Sr4S3Se (Pm-3m) by PBEsol -> stiffness matrix element C44 24.85 GPa, νH 0.233, longitudinal wave speed cL in a polycrystal 4.890 km/s, transverse acoustic velocity vT in polycrystalline form 2.884 km/s, θD from elastic constants 315.6 K
trigonal As2Co2Ta (P-3m1, No. 164) by PET-OMat-S (machine-learned potential) -> stiffness matrix element C44 46.78 GPa, νH 0.370, longitudinal wave speed cL in a polycrystal 4.752 km/s, transverse acoustic velocity vT in polycrystalline form 2.158 km/s, θD from elastic constants 292.8 K
MgCaTe2 (P4/mmm) by BLYP -> stiffness matrix element C44 26.06 GPa, νH 0.233, longitudinal wave speed cL in a polycrystal 4.297 km/s, transverse acoustic velocity vT in polycrystalline form 2.537 km/s, θD from elastic constants 264.8 K
hexagonal HfNScSn (P-6m2, No. 187) by SevenNet-0 (machine-learned potential) -> stiffness matrix element C44 43.97 GPa, νH 0.360, longitudinal wave speed cL in a polycrystal 4.801 km/s, transverse acoustic velocity vT in polycrystalline form 2.248 km/s, θD from elastic constants 292.7 K
ZrSiC2 (P3m1) by PET-OMat-S+D3(BJ) (machine-learned potential) -> stiffness matrix element C44 8.24 GPa, νH 0.408, longitudinal wave speed cL in a polycrystal 6.480 km/s, transverse acoustic velocity vT in polycrystalline form 2.549 km/s, θD from elastic constants 363.4 K
hexagonal AlAs3GaIn (P63mc, No. 186) by PBEsol -> stiffness matrix element C44 27.07 GPa, νH 0.277, calculated Vickers hardness (empirical relation) 5.095 GPa, longitudinal wave speed cL in a polycrystal 4.709 km/s, transverse acoustic velocity vT in polycrystalline form 2.616 km/s, θD from elastic constants 298.7 K
trigonal Ga2LuPt2Sr (P-3m1, No. 164) by MACE-MPA-0 (machine-learned potential) -> stiffness matrix element C44 28.36 GPa, νH 0.314, longitudinal wave speed cL in a polycrystal 3.425 km/s, transverse acoustic velocity vT in polycrystalline form 1.786 km/s, θD from elastic constants 212.6 K
Rb3AuSeS (R3c) by PET-OMAD-S (machine-learned potential) -> stiffness matrix element C44 7.28 GPa, νH 0.313, longitudinal wave speed cL in a polycrystal 2.513 km/s, transverse acoustic velocity vT in polycrystalline form 1.312 km/s, θD from elastic constants 131.9 K
PtAg3 (P4/mmm) by PET-OMAD-S (machine-learned potential) -> stiffness matrix element C44 59.38 GPa, νH 0.353, longitudinal wave speed cL in a polycrystal 3.898 km/s, transverse acoustic velocity vT in polycrystalline form 1.859 km/s, θD from elastic constants 246.6 K
rhombohedral MoN3TaW (R3, No. 146) by PET-OMat-S (machine-learned potential) -> stiffness matrix element C44 150.9 GPa, νH 0.289, longitudinal wave speed cL in a polycrystal 6.691 km/s, transverse acoustic velocity vT in polycrystalline form 3.646 km/s, θD from elastic constants 552.9 K
cubic CuGaSn (F-43m, No. 216) by PBEsol -> stiffness matrix element C44 21.13 GPa, νH 0.372, longitudinal wave speed cL in a polycrystal 3.829 km/s, transverse acoustic velocity vT in polycrystalline form 1.728 km/s, θD from elastic constants 218.4 K
tetragonal Cl2CuK (I-42d, No. 122) by PET-MAD-S 1.6+D3(BJ) (machine-learned potential) (remark: doubtful: it relaxed to a cell whose proportions differ from the given one's by over 8%) -> stiffness matrix element C44 9.91 GPa, νH 0.330, longitudinal wave speed cL in a polycrystal 3.743 km/s, transverse acoustic velocity vT in polycrystalline form 1.886 km/s, θD from elastic constants 221.4 K
trigonal CaCu2Ga2Sr (P-3m1, No. 164) by PET-OMAD-S (machine-learned potential) -> stiffness matrix element C44 25.36 GPa, νH 0.331, longitudinal wave speed cL in a polycrystal 3.640 km/s, transverse acoustic velocity vT in polycrystalline form 1.830 km/s, θD from elastic constants 220.1 K
cubic Mo3Nb (Fm-3m, No. 225) by HSE06 -> stiffness matrix element C44 88.08 GPa, νH 0.310, longitudinal wave speed cL in a polycrystal 6.474 km/s, transverse acoustic velocity vT in polycrystalline form 3.395 km/s, θD from elastic constants 449.9 K
rhombohedral In2PSb (R3m, No. 160) by PBEsol -> stiffness matrix element C44 21.18 GPa, νH 0.300, calculated Vickers hardness (empirical relation) 3.582 GPa, longitudinal wave speed cL in a polycrystal 3.951 km/s, transverse acoustic velocity vT in polycrystalline form 2.111 km/s, θD from elastic constants 226.4 K
tetragonal AgGa4InS4Se4 (P-42m, No. 111) by PET-OMat-S (machine-learned potential) -> stiffness matrix element C44 12.75 GPa, frequency of the highest optical mode at Γ in the computed cell 323.4 cm⁻¹, ΔH_mix relative to AgIn5S4Se4 (P-42m) and AgGa5S4Se4 (P-42m) 8.091 meV/atom, νH 0.305, longitudinal wave speed cL in a polycrystal 3.442 km/s, transverse acoustic velocity vT in polycrystalline form 1.825 km/s
hexagonal Al7Sb (P-6m2, No. 187) by MACE-MPA-0 (machine-learned potential) -> stiffness matrix element C44 4.92 GPa, νH 0.426, longitudinal wave speed cL in a polycrystal 4.796 km/s, transverse acoustic velocity vT in polycrystalline form 1.723 km/s, θD from elastic constants 221.4 K
hexagonal Ag5Zr (P-62m, No. 189) by PET-OMAD-S (machine-learned potential) -> stiffness matrix element C44 30.30 GPa, νH 0.341, longitudinal wave speed cL in a polycrystal 4.190 km/s, transverse acoustic velocity vT in polycrystalline form 2.059 km/s, θD from elastic constants 265.9 K
trigonal CdF6LiRb (P312, No. 149) by PBEsol -> stiffness matrix element C44 11.81 GPa, νH 0.350, longitudinal wave speed cL in a polycrystal 3.200 km/s, transverse acoustic velocity vT in polycrystalline form 1.536 km/s, θD from elastic constants 200.4 K
HfTi4NbN6 (P4/mmm) by PET-OMAD-S (machine-learned potential) -> stiffness matrix element C44 105.3 GPa, νH 0.259, longitudinal wave speed cL in a polycrystal 7.683 km/s, transverse acoustic velocity vT in polycrystalline form 4.381 km/s, θD from elastic constants 674.5 K
hexagonal Cu6GeLi (P-6m2, No. 187) by MACE-MPA-0 (machine-learned potential) -> stiffness matrix element C44 26.16 GPa, νH 0.376, longitudinal wave speed cL in a polycrystal 4.332 km/s, transverse acoustic velocity vT in polycrystalline form 1.933 km/s, θD from elastic constants 280.6 K
trigonal CCa2F2N2 (P-3m1, No. 164) by PET-MAD-S 1.6 (machine-learned potential) -> stiffness matrix element C44 12.04 GPa, νH 0.377, longitudinal wave speed cL in a polycrystal 6.287 km/s, transverse acoustic velocity vT in polycrystalline form 2.794 km/s, θD from elastic constants 387.2 K
tetragonal AlNaTe4Zn2 (I-42m, No. 121) by PET-OMat-S (machine-learned potential) -> stiffness matrix element C44 15.58 GPa, νH 0.337, longitudinal wave speed cL in a polycrystal 3.353 km/s, transverse acoustic velocity vT in polycrystalline form 1.664 km/s, θD from elastic constants 174.7 K
tetragonal NbO4Sr2 (I4/mmm, No. 139) by MACE-MPA-0 (machine-learned potential) -> stiffness matrix element C44 41.13 GPa, νH 0.311, longitudinal wave speed cL in a polycrystal 5.947 km/s, transverse acoustic velocity vT in polycrystalline form 3.115 km/s, θD from elastic constants 420.6 K